[PBE+D3(BJ)] PbGeS3, V(Pb)^× defect in a sheet, 20-atom cell: calculated width of the largest electronic gap close to EF = 1.386 eV, calculated energy gap between occupied and unoccupied states = 0.733 eV
[HSE06] W3MoSe6Te2 (Pmm2): calculated width of the largest electronic gap close to EF = 1.252 eV, calculated energy gap between occupied and unoccupied states = 1.252 eV
[revPBE+D3] MgInAlO4 (R3m), neutral O vacancy (next to 3 In and 1 Mg), 28-atom cell: calculated width of the largest electronic gap close to EF = 1.581 eV, calculated energy gap between occupied and unoccupied states = 1.581 eV
[rSCAN] MgZnO2 (magnesium zinc oxide) (Cm), Li(i)^× defect, 36-atom cell: calculated width of the largest electronic gap close to EF = 2.410 eV, calculated energy gap between occupied and unoccupied states = 0.000 eV [experimental value: Mg0.5Zn0.5O (alloy): band gap = 4.5 eV (film)]